DFT results

crystal; case; theory; ¹⁴N nuclear quadrupole coupling constant [MHz]; integrated spin magnetization in the atom's Voronoi volume [electrons]
c-BN; Mn substitutional on B (MnB), charge -1, spin 5/2, about Td symmetry, nucleus: N with 4 B at 1.56 to 1.59 Å, 3.0 Å from the atom with the most spin, mean of 12 alike; r2SCAN on HSE06 geometries; -0.20; 0.008
wurtzite AlN; S substitutional on N complexed with a Zr substitutional on Al (SN–ZrAl), charge +1, spin 1/2, about Cs symmetry, nucleus: N with 4 Al at 1.96 to 1.98 Å and 1 Zr at 2.42 Å, 2.42 Å from the atom with the most spin; r2SCAN on HSE06 geometries; -0.36; 0.033